According to r2SCAN with HSE06's shift, amorphous Ta55Ge40Zn5 oxide (remark: a learned potential made the glass) has a computed Tauc gap of 4.878 eV and a refractive index at 633 nm of 1.922.
At the r2SCAN with HSE06's shift level, amorphous Hf52Al24Zr24 oxide (remark: a learned potential made the glass) shows a computed Tauc gap of 5.327 eV and a refractive index at 633 nm of 2.045.
At the r2SCAN+rVV10 level, a-(La2O3)0.81(Al2O3)0.19 (remark: a learned potential made the glass; this method failed its lab check; its conductivities tend to be low) shows a Allen-Feldman thermal conductivity (600 K) of 0.800 W/(m K).
At the r2SCAN+rVV10 level, amorphous 78SnO2·22Ga2O3 (remark: a learned potential made the glass; this method failed its lab check; its conductivities tend to be low) shows a Allen-Feldman thermal conductivity (100 K) of 0.451 W/(m K), a Allen-Feldman thermal conductivity (150 K) of 0.608 W/(m K), a Allen-Feldman thermal conductivity (200 K) of 0.717 W/(m K), a Allen-Feldman thermal conductivity (250 K) of 0.795 W/(m K), a Allen-Feldman thermal conductivity (400 K) of 0.917 W/(m K) and a Allen-Feldman thermal conductivity (500 K) of 0.955 W/(m K).
According to r2SCAN+rVV10, amorphous 78SiO2·22La2O3 (remark: a learned potential made the glass) has a density of 4.003 g/cm³, a Young's modulus of 74.308 GPa, a mean coordination of the cations of 5.137, a mean bond length of 2.069 Å and a formation energy of -3.283 eV/atom.
At the r²SCAN level, amorphous Hf60La33Sc7 oxide (remark: a learned potential made the glass) shows a static dielectric constant of 20.674.
According to r2SCAN with HSE06's shift, amorphous 61B2O3·39Al2O3 (remark: a learned potential made the glass) has a computed Tauc gap of 6.885 eV and a refractive index at 633 nm of 1.539.
At the r2SCAN+rVV10 level, a-Al0.54La0.46O1.39N0.073 (remark: a learned potential made the glass) shows a density of 4.77 g/cm³.
At the r2SCAN+rVV10 level, amorphous 50Al2O3·50Ta2O5 (remark: a learned potential made the glass; this method failed its lab check; its conductivities tend to be low) shows a Allen-Feldman thermal conductivity (100 K) of 0.346 W/(m K), a Allen-Feldman thermal conductivity (150 K) of 0.495 W/(m K), a Allen-Feldman thermal conductivity (200 K) of 0.608 W/(m K), a Allen-Feldman thermal conductivity (250 K) of 0.693 W/(m K), a Allen-Feldman thermal conductivity (400 K) of 0.842 W/(m K) and a Allen-Feldman thermal conductivity (500 K) of 0.893 W/(m K).
At the HSE06 level, Ta on Ga's site in amorphous Ga2O3 (mean over sites) (remark: this method failed its lab check; a learned potential made the glass; only 1 of 6 sites gave a value) shows an effective correlation energy U (charge 0) of 1.31 eV.
At the r2SCAN+rVV10 level, amorphous Ga22Se78 (remark: a learned potential made the glass; its conductivities tend to be high) shows a Cahill-Pohl minimum thermal conductivity at 300 K of 0.29 W/(m K), a Cahill-Pohl minimum thermal conductivity at high temperature of 0.29 W/(m K), a longitudinal speed of sound of 2.37 km/s and a transverse speed of sound of 1.28 km/s.
According to HSE06, Ti on Al's site in amorphous Al2O3 (mean over sites) (remark: this method missed its lab check; a learned potential made the glass; only 2 of 6 sites gave a value) has a vertical level above valence band (charge 0 to -1) of 6.31 eV and a vertical level below conduction band (charge 0 to -1) of -0.70 eV.
According to r2SCAN+rVV10, a-Ge8Sb24S68 (remark: a learned potential made the glass) has a mean Born charge (Ge) of 2.74 e, a mean Born charge (S) of -1.44 e and a mean Born charge (Sb) of 3.18 e.
According to HSE06, Br on N's site in amorphous Si3N4 (mean over sites) (remark: this method missed its lab check in oxides; a learned potential made the glass; only 2 of 6 sites gave a value) has a vertical level above valence band (charge 0 to -1) of 4.06 eV, a vertical level below conduction band (charge 0 to -1) of -0.03 eV, a vertical level above valence band (charge -1 to 0) of 1.62 eV and a vertical level below conduction band (charge -1 to 0) of 2.69 eV.
According to r2SCAN with HSE06's shift, a-Si0.73La0.27O0.369N0.997 (remark: a learned potential made the glass) has a computed Tauc gap of 4.139 eV and a refractive index at 633 nm of 2.089.
According to r2SCAN+rVV10, a-Ge34As29Se37 (remark: a learned potential made the glass) has a mean Born charge (As) of -0.11 e, a mean Born charge (Ge) of 2.00 e and a mean Born charge (Se) of -1.73 e.